DFT results

Ga2BAs2Sb [Imm2], (100) surface, 7.8 Å film | HSEsol+SOC | calculated lowest direct bandgap: 1.140 eV
Rb2AgAuH6 [I4/mmm], (100) surface, 8.7 Å film | DFT-HSE06 | calculated lowest direct bandgap: 3.754 eV
Hf2CN4 [P-3m1] | DFT-HSE06 | calculated lowest direct bandgap: 3.837 eV
LiBaGaP2 [C2/m], (100) surface, 10.8 Å film | DFT (LDA) | calculated lowest direct bandgap: 0.457 eV
RbKNaSb(110) [F-43m, No. 216], 11.5 Å film | DFT-HSE06 | calculated lowest direct bandgap: 0.800 eV
BaZn2Sb2(010) [Pnma, No. 62], 9.0 Å film | DFT-HSE06 | calculated lowest direct bandgap: 1.283 eV
GaAl4N5(100) [I-4, No. 82], 7.0 Å film | TASK | calculated lowest direct bandgap: 1.649 eV
ZnInAsTe [R3m, No. 160] | MS0 | calculated lowest direct bandgap: 0.404 eV
RbBS2 [R-3c, No. 167] | DFT-PBEsol | calculated lowest direct bandgap: 2.707 eV
Ga2AlAsTe3(010) [Cm, No. 8], 6.1 Å film | HSE03 | calculated lowest direct bandgap: 0.470 eV
Ra2Sn(111) [Fm-3m, No. 225], 14.7 Å film | HSEsol | calculated lowest direct bandgap: 0.711 eV
Hf2ZrSe6 [C2/m, No. 12], two-dimensional structure, 1 layer | HSE06@PBE | calculated lowest direct bandgap: 1.564 eV
barium metatantalate (BaTa2O6) [P-31m, No. 162], (11-20) surface plane, 10.7 Å film | DFT-HSE06 | calculated lowest direct bandgap: 5.692 eV; vs expt.: bulk BaTa2O6 (tetragonal, P4/mbm): band gap = 3.8 eV
MgHg2Te3(010) [Imm2, No. 44], 13.8 Å film | DFT-PBEsol | calculated lowest direct bandgap: 0.864 eV
potassium tribromide (KBr3) [P-1, No. 2] | DFT-HSE06 | calculated lowest direct bandgap: 2.315 eV
LuAgTe2 [P-3m1, No. 164] | HSE12s | calculated lowest direct bandgap: 2.159 eV
Ge8S3Se3Te2 [Cm, No. 8], two-dimensional structure, 1 layer | rVV10 | calculated lowest direct bandgap: 1.041 eV
HfTiSi2O8(001) [Immm, No. 71], 9.6 Å film | HISS | calculated lowest direct bandgap: 3.278 eV
TiMnCoGe [F-43m, No. 216] | HSE03 | calculated lowest direct bandgap: 1.290 eV
arsenic (As) [P-3m1, No. 164], two-dimensional structure, 2 layers | r²SCAN+D4 | calculated lowest direct bandgap: 1.898 eV; vs expt.: bulk As (orthorhombic, Cmce): band gap = 0.3 eV (approximate, electrical gap, conductivity vs temperature)
PbTe2(001) [Pnnm, No. 58], 11.8 Å film | HISS+SOC | calculated lowest direct bandgap: 0.250 eV
Pb2CdS3(100) [Immm, No. 71], 4.0 Å film | WC | calculated lowest direct bandgap: 2.097 eV
NbW2AlN4(11-20) [P3m1, No. 156], 4.5 Å film | DFT-PBEsol (remark: doubtful: the gap is so narrow that the bands may be crossed or inverted) | calculated lowest direct bandgap: 0.118 eV
BeGeN2, (110) film, about 7 Å thick (on the ordered crystal's own axes), with Ca for the outermost Be | DFT-PBEsol | calculated lowest direct bandgap: 0.910 eV